{"compound": "HfNi2Zn", "space_group": "Fm-3m", "method": "DFT (r2SCAN)", "density [g/cm³]": 11.06, "cohesive energy [eV/atom]": 4.70, "states at Fermi level [per eV per atom]": 0.58}
{"compound": "Li2Lu2FeO5", "space_group": "Cm", "method": "r2SCAN+U", "formation energy [eV/atom]": -2.86}
{"compound": "Tb2Cl5F", "space_group": "Pm", "method": "vdW-DF-cx", "volume [Å³/atom]": 22.3}
{"compound": "Mg8O7(OH)2", "space_group": "P-1", "method": "r2SCAN+rVV10", "bulk modulus [GPa]": 142}
{"compound": "Ca2Y2S5", "space_group": "Amm2", "method": "r2SCAN+rVV10", "net magnetic moment [μB/atom]": 0.00}
{"compound": "LuAgF4", "space_group": "P3", "method": "DFT (r2SCAN)", "electronic permittivity by r2SCAN": 2.83}
{"compound": "KSnP", "space_group": "P-6m2", "method": "r2SCAN+rVV10", "net magnetic moment [μB/atom]": 0.00}
{"compound": "CePtAl4", "space_group": "Cmcm", "method": "DFT (r2SCAN)", "formation energy [eV/atom]": -0.78}